Calculated properties

α-quartz GeO2 (P3121), vacancy of Ge, charge -1, spin 1/2, about C1 symmetry, nucleus: Ge with 4 O at 1.73 to 1.74 Å, 4.42 Å from the atom with the most spin | DD-PBE0 on HSE06 geometries (remark: this charge is never the stable one; the sign means little, as η is near 1) | C_Q(⁷³Ge) 8.27 MHz